Computed values

zirconium tin selenide (ZrSnSe4) (P2/m), in the ZrSnS4 lattice
functional: PBE+D3(BJ)
N(E) within ~0.2 eV of EF: 0.211 states/eV per atom

hafnium zirconium silicide (HfZr3Si4) (Pmm2), in the HfTi3Si4 lattice
functional: GGA-PBE
N(E) within ~0.2 eV of EF: 0.418 states/eV per atom

MoReS3Se (P3m1), +3% uniaxial strain along [1-100]
functional: PBE+D3(BJ)
N(E) within ~0.2 eV of EF: 0.493 states/eV per atom
strain energy per atom: 7.718 meV per atom
uniaxial tensile stress (negative in compression): 4.465 GPa

MoNbS3Se, two-dimensional (2D) nanosheet, biaxial in-plane strain ε = -0.5%
functional: DFT-LDA
N(E) within ~0.2 eV of EF: 0.598 states/eV per atom

D022 Al3Ta
functional: PBEsol+SOC
N(E) within ~0.2 eV of EF: 0.153 states/eV per atom
mean Fermi velocity ⟨vF⟩: 3.302 10⁵ m/s

C2GeSi2 (R3m)
functional: DFT-LDA
N(E) within ~0.2 eV of EF: 0.208 states/eV per atom

V-Co-Pb compound VCo2Pb (Fm-3m)
functional: r2SCAN meta-GGA
N(E) within ~0.2 eV of EF: 0.802 states/eV per atom
mean Fermi velocity ⟨vF⟩: 1.524 10⁵ m/s
spin polarisation near the Fermi level: 99.39 %
maximum spin magnetic moment on a single atom: 1.191 μB

hexagonal CW (P-6m2), in the WN lattice
functional: PBE+SOC
N(E) within ~0.2 eV of EF: 0.134 states/eV per atom